diffusion of an interstitial Al atom along the Σ5[001](310) symmetric tilt GB in RuAl (CsCl structure)
functional: RPBE
remark: not checked against measurements; the defect's lowest form includes an antisite, and might come apart
segregation energy referenced to the identical defect in bulk RuAl (negative values favor segregation): -4.04 eV